Crystal; System; Functional; Remark; Result
otherwise H-covered Si(001)-2×1; band of the Ge-H stretch of GeH bonded to Ge and two Si (one mode per cell) at the reacting site after the step AsH3(g) → AsH2* + H* (at the two atoms of one dimer (bare Ge and bare Ge)), 2.4 nm² cell; r2SCAN+rVV10; the product may have lower forms; "average length of the bonds undergoing the stretching vibration 1.540 Å; Cartesian harmonic force constant k coupling the two atoms along their bond 15.0 eV/Å²"
α-cristobalite SiO2(101) with a single-silanol density of 4.9 nm⁻²; "band of the Si-O stretch of OH bonded to Si (mixed with the motion of the slab's own bonds; one mode per cell) at the reacting site after the step Mo(CO)6 → Mo(CO)5* + CO, slab model with a cell area of 1.6 nm²"; DFT (PBEsol); the product may have lower forms; average length of the bonds undergoing the stretching vibration 1.627 Å
β-Si3N4(0001) covered with NH2 (6.0 nm⁻²) and NH (6.0 nm⁻²); "band of the N-H stretch of NH bonded to Mo and N (mixed with the antisymmetric N-H stretch of hydrogen-bonded NH2 bonded to N; one mode per cell) at the reacting site after the step N-MoF5* + N2H4 → N-MoF4(NHNH2)* + HF (earlier: MoF6 binds at N-H and loses F as HF; one surface proton had also moved), slab model with a cell area of 1.5 nm²"; r2SCAN+rVV10; the product may have lower forms; "average length of the bonds undergoing the stretching vibration 1.014 Å; Cartesian harmonic force constant k coupling the two atoms along their bond 41.3 eV/Å²; fraction of the band's vibrational character from the assigned motion 58 %"
Si0.5Ge0.5(100)-(2×1), with one H on each dimer atom; "band of the Si-H stretch of SiH bonded to two Ge and Si (mixed with the Si-H stretch of SiH bonded to Ge and two Si; 2 modes per cell), 1.2 nm² cell"; DFT (PBEsol); one random arrangement of the alloy; average length of the bonds undergoing the stretching vibration 1.507 Å
(-111) facet of monoclinic HfO2 hydroxylated to 2.3 terminal and 2.3 bridging OH sites per nm²; "band of the O-C stretch of CH3 bonded to O (the lower in wavenumber of 2 such; 2 modes per cell) at the reacting site after the step O-H* + Hf(OMe)4 → O-Hf(OMe)3* + MeOH, slab model with a cell area of 1.3 nm²"; DFT (PBEsol); the product may have lower forms; average length of the bonds undergoing the stretching vibration 1.427 Å